1. LiSrAlF<sub>6</sub> (lithium strontium aluminum fluoride) in P312: PBE volume per atom 13.3 Å³/atom
2. ZnTlPt<sub>2</sub> in P4/mmm: PBEsol ΔH<sub>f</sub> -0.20 eV/atom
3. Zn<sub>2</sub>SeTe in P3m1: r2SCAN+rVV10 ΔH<sub>f</sub> -0.64 eV/atom
4. SnZn<sub>2</sub>GeO<sub>6</sub> in R3, uniaxial strain ∥ [0001]: +3%: rigid-ion Morse (force field) E<sub>strained</sub> − E<sub>unstrained</sub> 8.293 meV/atom, uniaxial stress (tension positive) 8.795 GPa
5. monoclinic zinc tungstate, +2% (100) biaxial strain: PBE0@PBE calculated minimum direct band gap 5.286 eV
6. NbMoW<sub>2</sub>S<sub>8</sub> in P3m1, P = 4 GPa: LDA calculated band gap E<sub>g</sub> 0.00 eV
7. La<sub>4</sub>N<sub>2</sub>S<sub>3</sub> in Pnnm: HSE06 calculated minimum direct band gap 2.544 eV
8. FeLi<sub>2</sub>Te<sub>2</sub> in P-4m2, treated as non-magnetic: PBE calculated band gap E<sub>g</sub> 0.00 eV